- Ba2CeS4 (Pbam): r2SCAN+rVV10 atomic volume 29.6 Å³/atom
- AlTa$_{2}$Zr (P4mm, no. 99): r2SCAN atomic volume 18.7 Å³/atom
- Ba2TaNb4O9 (P4/mmm): r2SCAN atomic volume 13.4 Å³/atom
- B2 ZnDy: r2SCAN atomic volume 22.2 Å³/atom